First-principles data

[r2SCAN] amorphous InGaZnO4 with a low mass density of 5.53 g cm⁻³, In atom (neighbours O at 2.06, 2.19, 2.24 and 2.32 Å; H at 1.73 Å; nearest metal Zn at 2.94 Å; 1.73 Å from the defect) at an O vacancy holding one H (charge +1; as H on metal; the missing O was bonded to 3 Ga and 1 Zn; nearest metals Ga at 2.1 Å, Zn at 2.2 Å, Ga at 2.4 Å, Ga at 2.5 Å and Ga at 3.1 Å) (remark: not checked against measurements; a learned potential made the glass; the structure isn't a minimum in HSE06; without the cell's charged background, about 0.2 eV higher per unit of positive charge; with the core hole its sign may differ): In 1s XPS binding energy shift (initial-state approximation) referenced to the mean of all In sites in the defect-free film = 0.39 eV, initial-state In 1s core-level shift (CLS) from the same atom's binding energy in the pristine structure = 0.48 eV